DFT results

| formula | method | result |
|---|---|---|
| P4/mmm MnGa(110) on P-3m1 CaMg2Bi2(0001) | r²SCAN+rVV10 | minimum interfacial distance 2.65 Å; interface dipole 1.09 eV |
| hexagonal BaAgP(10-10)/trirutile-type MgTa2O6(100) | r²SCAN+rVV10 | work of separation per unit area 0.846 J/m2; minimum interfacial distance 2.09 Å; interface dipole -1.20 eV |